Calculated properties

gaseous SnF4(C2H4) (name: (ethylene)tetrafluorotin) was studied in binary-encounter-Bethe (BEB) theory on Hartree-Fock orbitals with an ωB97M-V threshold (remark: not checked against measurements), where its maximum total ionisation cross section by electron impact equals 10.7 Å² and its electron kinetic energy at the ionisation cross-section peak (E$_{peak}$) equals 102 eV. Within binary-encounter-Bethe (BEB) theory on Hartree-Fock orbitals with an ωB97M-V threshold, gaseous GeF4(NMe3) (name: tetrafluoro(trimethylamine)germanium) (remark: not checked against measurements) is found to have a maximum total ionisation cross section by electron impact of 15.1 Å² and an electron kinetic energy at the ionisation cross-section peak (E$_{peak}$) of 98 eV. gaseous RhCl2Br (name: bromodichlororhodium) was studied in binary-encounter-Bethe (BEB) theory on Hartree-Fock orbitals with an ωB97M-V threshold (remark: not checked against measurements; Hartree-Fock's electronic state may differ from DFT's; a ground state's spin is unsure), where its maximum total ionisation cross section by electron impact equals 14.6 Å² and its electron kinetic energy at the ionisation cross-section peak (E$_{peak}$) equals 72 eV. gaseous SnMe3(CH2tBu) (name: trimethyl(neopentyl)tin) was studied in binary-encounter-Bethe (BEB) theory on Hartree-Fock orbitals with an ωB97M-V threshold (remark: not checked against measurements), where its maximum total ionisation cross section by electron impact equals 26.0 Å² and its electron kinetic energy at the ionisation cross-section peak (E$_{peak}$) equals 72 eV. gaseous CuEt (name: ethylcopper) was studied in binary-encounter-Bethe (BEB) theory on Hartree-Fock orbitals with an ωB97M-V threshold (remark: not checked against measurements; Hartree-Fock's electronic state may differ from DFT's), where its maximum total ionisation cross section by electron impact equals 8.73 Å² and its electron kinetic energy at the ionisation cross-section peak (E$_{peak}$) equals 89 eV. gaseous WF2Cl3 (name: trichlorodifluorotungsten) was studied in binary-encounter-Bethe (BEB) theory on Hartree-Fock orbitals with an ωB97M-V threshold (remark: not checked against measurements; Hartree-Fock's electronic state may differ from DFT's), where its maximum total ionisation cross section by electron impact equals 13.9 Å² and its electron kinetic energy at the ionisation cross-section peak (E$_{peak}$) equals 83 eV. Within binary-encounter-Bethe (BEB) theory on Hartree-Fock orbitals with an ωB97M-V threshold, gaseous C2N2 (name: cyanogen) is found to have a maximum total ionisation cross section by electron impact of 5.49 Å². Within binary-encounter-Bethe (BEB) theory on Hartree-Fock orbitals with an ωB97M-V threshold, gaseous CClI3 (name: chlorotriiodomethane) (remark: not checked against measurements) is found to have a maximum total ionisation cross section by electron impact of 19.8 Å² and an electron kinetic energy at the ionisation cross-section peak (E$_{peak}$) of 58 eV. Within binary-encounter-Bethe (BEB) theory on Hartree-Fock orbitals with an ωB97M-V threshold, gaseous TiHF3 (name: trifluorohydridotitanium) (remark: not checked against measurements; Hartree-Fock's electronic state may differ from DFT's) is found to have a maximum total ionisation cross section by electron impact of 5.91 Å² and an electron kinetic energy at the ionisation cross-section peak (E$_{peak}$) of 116 eV. gaseous TiF4(C2H4) (name: (ethylene)tetrafluorotitanium) was studied in binary-encounter-Bethe (BEB) theory on Hartree-Fock orbitals with an ωB97M-V threshold (remark: not checked against measurements; Hartree-Fock's electronic state may differ from DFT's), where its maximum total ionisation cross section by electron impact equals 10.7 Å² and its electron kinetic energy at the ionisation cross-section peak (E$_{peak}$) equals 106 eV. gaseous AlCl(PH3) (name: chloro(phosphine)aluminium) was studied in binary-encounter-Bethe (BEB) theory on Hartree-Fock orbitals with an ωB97M-V threshold (remark: not checked against measurements), where its maximum total ionisation cross section by electron impact equals 11.7 Å² and its electron kinetic energy at the ionisation cross-section peak (E$_{peak}$) equals 58 eV. Within binary-encounter-Bethe (BEB) theory on Hartree-Fock orbitals with an ωB97M-V threshold, gaseous PhNO2 (name: nitrobenzene) is found to have a maximum total ionisation cross section by electron impact of 15.1 Å². Within binary-encounter-Bethe (BEB) theory on Hartree-Fock orbitals with an ωB97M-V threshold, gaseous AlMe3(SMe2) (name: (dimethyl sulfide)trimethylaluminium) (remark: not checked against measurements) is found to have a maximum total ionisation cross section by electron impact of 21.9 Å² and an electron kinetic energy at the ionisation cross-section peak (E$_{peak}$) of 68 eV. Within binary-encounter-Bethe (BEB) theory on Hartree-Fock orbitals with an ωB97M-V threshold, gaseous FeOCl (name: chlorooxoiron) (remark: not checked against measurements; its ionization threshold is unsure; Hartree-Fock's electronic state may differ from DFT's; a ground state's spin is unsure) is found to have a maximum total ionisation cross section by electron impact of 7.15 Å² and an electron kinetic energy at the ionisation cross-section peak (E$_{peak}$) of 87 eV. Within binary-encounter-Bethe (BEB) theory on Hartree-Fock orbitals with an ωB97M-V threshold, gaseous TiF (name: titanium monofluoride) (remark: not checked against measurements; Hartree-Fock's electronic state may differ from DFT's) is found to have a maximum total ionisation cross section by electron impact of 5.04 Å² and an electron kinetic energy at the ionisation cross-section peak (E$_{peak}$) of 75 eV. Within binary-encounter-Bethe (BEB) theory on Hartree-Fock orbitals with an ωB97M-V threshold, gaseous SiH(OMe)3 (name: trimethoxysilane) (remark: not checked against measurements) is found to have a maximum total ionisation cross section by electron impact of 15.5 Å² and an electron kinetic energy at the ionisation cross-section peak (E$_{peak}$) of 84 eV. gaseous SiF3(OAc) (name: (acetato)trifluorosilane) was studied in binary-encounter-Bethe (BEB) theory on Hartree-Fock orbitals with an ωB97M-V threshold (remark: not checked against measurements), where its maximum total ionisation cross section by electron impact equals 10.9 Å² and its electron kinetic energy at the ionisation cross-section peak (E$_{peak}$) equals 106 eV. Within binary-encounter-Bethe (BEB) theory on Hartree-Fock orbitals with an ωB97M-V threshold, gaseous SnF4(OMe2) (name: (dimethyl ether)tetrafluorotin) (remark: not checked against measurements) is found to have a maximum total ionisation cross section by electron impact of 12.7 Å² and an electron kinetic energy at the ionisation cross-section peak (E$_{peak}$) of 104 eV. gaseous tBu (name: tert-butyl radical) was studied in binary-encounter-Bethe (BEB) theory on Hartree-Fock orbitals with an ωB97M-V threshold, where its maximum total ionisation cross section by electron impact equals 11.0 Å². gaseous SnHEt (name: ethylhydridotin) was studied in binary-encounter-Bethe (BEB) theory on Hartree-Fock orbitals with an ωB97M-V threshold (remark: not checked against measurements), where its maximum total ionisation cross section by electron impact equals 10.8 Å² and its electron kinetic energy at the ionisation cross-section peak (E$_{peak}$) equals 60 eV. gaseous MoF2Cl3 (name: trichlorodifluoromolybdenum) was studied in binary-encounter-Bethe (BEB) theory on Hartree-Fock orbitals with an ωB97M-V threshold (remark: not checked against measurements; its ionization threshold is unsure; Hartree-Fock's electronic state may differ from DFT's), where its maximum total ionisation cross section by electron impact equals 14.0 Å² and its electron kinetic energy at the ionisation cross-section peak (E$_{peak}$) equals 83 eV. Within binary-encounter-Bethe (BEB) theory on Hartree-Fock orbitals with an ωB97M-V threshold, gaseous TiF2Cl (name: chlorodifluorotitanium) (remark: not checked against measurements; Hartree-Fock's electronic state may differ from DFT's; may be too high, from the shift of the highest orbital) is found to have a maximum total ionisation cross section by electron impact of 8.72 Å² and an electron kinetic energy at the ionisation cross-section peak (E$_{peak}$) of 85 eV. gaseous Ti(OtBu)3 (name: tris(tert-butoxo)titanium) was studied in binary-encounter-Bethe (BEB) theory on Hartree-Fock orbitals with an ωB97M-V threshold (remark: not checked against measurements; Hartree-Fock's electronic state may differ from DFT's), where its maximum total ionisation cross section by electron impact equals 38.6 Å² and its electron kinetic energy at the ionisation cross-section peak (E$_{peak}$) equals 80 eV. Within binary-encounter-Bethe (BEB) theory on Hartree-Fock orbitals with an ωB97M-V threshold, gaseous GaH3(NH3) (name: amminetrihydridogallium) (remark: not checked against measurements) is found to have a maximum total ionisation cross section by electron impact of 7.52 Å² and an electron kinetic energy at the ionisation cross-section peak (E$_{peak}$) of 70 eV. Within binary-encounter-Bethe (BEB) theory on Hartree-Fock orbitals with an ωB97M-V threshold, gaseous Mg(OAc)2 (name: bis(acetato)magnesium) (remark: not checked against measurements) is found to have a maximum total ionisation cross section by electron impact of 15.1 Å² and an electron kinetic energy at the ionisation cross-section peak (E$_{peak}$) of 90 eV. gaseous ReOCl2 (name: dichlorooxorhenium) was studied in binary-encounter-Bethe (BEB) theory on Hartree-Fock orbitals with an ωB97M-V threshold (remark: not checked against measurements; Hartree-Fock's electronic state may differ from DFT's), where its maximum total ionisation cross section by electron impact equals 11.2 Å² and its electron kinetic energy at the ionisation cross-section peak (E$_{peak}$) equals 79 eV. Within binary-encounter-Bethe (BEB) theory on Hartree-Fock orbitals with an ωB97M-V threshold, gaseous ZnEt2(NHMe2) (name: (dimethylamine)diethylzinc) (remark: not checked against measurements) is found to have a maximum total ionisation cross section by electron impact of 22.4 Å² and an electron kinetic energy at the ionisation cross-section peak (E$_{peak}$) of 76 eV. Within binary-encounter-Bethe (BEB) theory on Hartree-Fock orbitals with an ωB97M-V threshold, gaseous C2H5 (name: ethyl radical) is found to have a maximum total ionisation cross section by electron impact of 5.76 Å². gaseous SeHI (name: hydridoiodoselenium) was studied in binary-encounter-Bethe (BEB) theory on Hartree-Fock orbitals with an ωB97M-V threshold (remark: not checked against measurements), where its maximum total ionisation cross section by electron impact equals 9.93 Å² and its electron kinetic energy at the ionisation cross-section peak (E$_{peak}$) equals 55 eV. Within binary-encounter-Bethe (BEB) theory on Hartree-Fock orbitals with an ωB97M-V threshold, gaseous SnH3Ph (name: trihydrido(phenyl)tin) (remark: not checked against measurements) is found to have a maximum total ionisation cross section by electron impact of 17.4 Å² and an electron kinetic energy at the ionisation cross-section peak (E$_{peak}$) of 68 eV. Within binary-encounter-Bethe (BEB) theory on Hartree-Fock orbitals with an ωB97M-V threshold, gaseous GeHEt3 (name: triethylgermane) (remark: not checked against measurements) is found to have a maximum total ionisation cross section by electron impact of 20.7 Å² and an electron kinetic energy at the ionisation cross-section peak (E$_{peak}$) of 71 eV. gaseous B(SH)3 (name: tris(sulfanyl)borane) was studied in binary-encounter-Bethe (BEB) theory on Hartree-Fock orbitals with an ωB97M-V threshold (remark: not checked against measurements), where its maximum total ionisation cross section by electron impact equals 13.3 Å² and its electron kinetic energy at the ionisation cross-section peak (E$_{peak}$) equals 64 eV.